Calculated properties

According to r2SCAN, V_Ga× (5-fold site) in Ca3Pt2Ga9 in C2/m (28-atom supercell) has a mean outward shift of the defect site's first shell of neighbours of -0.027 Å and a largest shift of a host atom of 0.388 Å.